First-principles data

CsAgS₃ in C2/c, ε_biax = -1% in the (001) plane by r²SCAN → volume per atom 28 Å^3/atom
YFeTl₅ in I4/mmm by r²SCAN → volume per atom 25 Å^3/atom